## D022 NbAl₃, zinc replacing niobium, 1 in 9
r2SCAN+SOC results
density of states within about 0.4 eV of the Fermi level: 0.200 states/eV per atom